Computed values

EuMoH5 (P21/m, #11); r²SCAN; net spin moment: 1.0 μ_B/atom
YMgCo2Ge2 (P-3m1); r²SCAN; ρ × λ (worst axis): 27.8 ×10⁻¹⁶ Ω m²; spin polarisation of the current: 49 %
K2NpPuO6 (Fm-3m, #225); HSE06; computed band gap: 2.8 eV
Ca2BN (C2/m, #12); r2SCAN+rVV10; incompressibility: 45 GPa